Computed values

## TS for inward diffusion of C at Rh(100), carbon coverage 1.7 nm⁻², connecting the most favorable sites at most 2.15 Å and 2.15–4.3 Å beneath the surface
rev-vdW-DF2 results
largest host-lattice atomic displacement u_max: 0.34 Å
deformation energy E_def of the host lattice: 1.41 eV